{"compound": "SiHCl2* decomposition to SiHCl* + Cl* on the Si termination of C49-TiSi2(021) in the a < c < b cell setting", "method": "rev-vdW-DF2", "length of the breaking Si-Cl bond in the transition state [angstrom]": 2.75, "TS imaginary mode frequency with a frozen slab (absolute value) [cm⁻¹]": 33, "net Bader charge on the adsorbate in the activated complex [e]": -0.81, "zero-point energy correction to the forward activation energy [eV]": -0.03}